DFT results

bare Ru(0001) versus amorphous SiO2 with 4.1 OH per nm², initial uptake of tricarbonyl(1,3-cyclohexadiene)ruthenium after the inhibitor trimethoxy(propyl)silane (100 Pa; a layer with a one-molecule gap in each cell wherever it stays), precursor at 10 Pa by transition-state theory on optB88-vdW//r2SCAN+rVV10 (no better than guessing on published processes) (remark: r2SCAN+rVV10 missed its lab check on sticking probabilities; first steps on ideal surfaces, not a film's selectivity; one patch of a glass that a learned potential made; the slab has a lower form; this approach missed its lab check on selectivity; uptake on Ru(0001) may be too high; uptake on SiO2 may be too low) → log10 of the ratio of the uptake rate on Ru(0001) to that on SiO2 at 250 °C 11.6, log10 of the ratio of the uptake rate on Ru(0001) to that on SiO2 at 350 °C 10.6